Simulation summary

- TaCu₂In (Fm3̄m, No. 225), +3% (110) biaxial strain: r2SCAN mass density 11.17 g/cm^3, average nearest-neighbour interatomic distance 2.681 angstrom, shortest Cu–neighbor distance in the first coordination shell 2.679 angstrom, distance from Cu to its farthest first-shell neighbor 2.790 angstrom, strain perpendicular to the (110) plane -2.854 %
- TiNiSi₄ (P4/mmm, No. 123), +0.8% (100) biaxial strain: r2SCAN electronic DOS in a window of about ±0.2 eV centered on the Fermi energy 0.353 states/eV per atom, unscreened plasma energy averaged over polarisation directions 3.989 eV, orientationally averaged ρλ figure of merit 16.30 10⁻¹⁶ Ω m², E_strain 1.774 meV atom⁻¹, ⟨σ_∥⟩ (tension positive) 2.421 GPa